First-principles data

crystal, symmetry, system, method, remark, result, experiment
NaLi3Cl4, Pm-3m, -, rSCAN, doubtful: it includes the strain energy of another functional's geometry, mixing energy relative to NaCl and LiCl in the Fm-3m structure 30.84 meV atom⁻¹, -
WVC2, P-3m1, -, GGA-PBEsol, -, intrinsic resistivity at 300 K 28 micro-ohm cm, -
PtCuAl4, I422, -, GGA-PBEsol, -, polarization-averaged intraband plasma energy 6.812 eV; intraband plasma frequency ωp (E ∥ ab) 7.054 eV; c-axis unscreened plasma energy 6.301 eV; orientation-averaged ρλ product 9.652 10⁻¹⁶ Ω m²; basal-plane resistivity scaling figure of merit (ρ0λ) 9.380 10⁻¹⁶ Ω m²; out-of-plane (c-axis) ρλ product 10.25 10⁻¹⁶ Ω m², -
CdI2-type palladium ditelluride, -, 0.5 GPa, GGA-PBE, -, DOS near EF (about ±0.2 eV) 0.496 states/eV per atom; mean carrier speed at the Fermi energy 6.366 10⁵ m/s, -
hcp rhenium, P6_3/mmc, "(10-10) in-plane biaxial strain of +3%, no out-of-plane cell relaxation", GGA-PBEsol, without LO-TO splitting, ω_max(Γ) 112 cm-1, -
TaNbC, P-3m1, "(2,2) superlattice", r²SCAN, -, V/N 14 Å^3/atom, -
MgZn2O3, P3m1, under uniaxial strain of +1.5% in the [0001] direction, rigid-ion Morse (force field), -, E_strain 1.414 meV atom⁻¹; uniaxial stress σ (positive in tension) 2.638 GPa, -
bcc elemental tantalum, -, -, GGA-PBE, -, DOS near EF (about ±0.2 eV) 1.352 states/eV per atom; mean carrier speed at the Fermi energy 5.867 10⁵ m/s; polarization-averaged intraband plasma energy 8.723 eV; orientation-averaged ρλ product 4.281 10⁻¹⁶ Ω m², plasma energy 6.2 eV
Be2AlRh3, P-3m1, -, PET-OMAD-S (machine-learned potential), -, V/N 11 Å^3/atom, -
calcium carbodiimide, R-3m, 6 GPa, GGA-PBEsol, -, electron effective mass 0.75 m_0, -
galena (lead monosulfide), -, (111) plane strained biaxially by +1.5%, GW (G0W0 from PBE), -, computed direct band gap 0.789 eV, "unstrained PbS (rocksalt, Fm-3m): smallest direct gap 0.41 eV (300 K)"
IrCu, P4/mmm, -, MS2, -, DOS near EF (about ±0.2 eV) 1.473 states/eV per atom; mean carrier speed at the Fermi energy 3.487 10⁵ m/s, -